crystal, space group, case, functional, remark, BTE-calculated LTC along the b axis at 300 K using the HSE06 hybrid functional with one element assigned a different mass [W/m·K], "lattice thermal conductivity along the c axis at 300 K (BTE, HSE06) with the atomic mass of one element altered [W/m·K]", "direction-averaged κL (50 nm grains, 300 K, HSE06 phonon BTE, one element's mass modified) [W/m·K]"
orthorhombic Ca₃Mn₂O₇, No. 36, "temperature: 300, grain: 50, mass of: Ca, mass: 87.6", "Boltzmann equation in the hybrid HSE06, with Ca's mass set to 87.6", without scattering by spins, 3.96, 4.37, 2.50